DFT results

With DFT-r2SCAN, we obtain for ZrHfC2 (space group P4/mmm) (on the lattice of ZrTaC2) a second-order elastic constant C33 of 662.8 GPa, a second-order elastic constant C44 of 186.6 GPa, an unscreened plasma energy averaged over polarisation directions of 3.322 eV, an unscreened plasma energy in the basal plane of 3.325 eV, an unscreened plasma frequency along c of 3.317 eV and a ρ × λ (directional average) of 31.24 10⁻¹⁶ Ω m².

Calculations on Ta₃NbC₄ (space group P4/mmm) with DFT-PBEsol yield a V/N of 11.0 A^3/atom.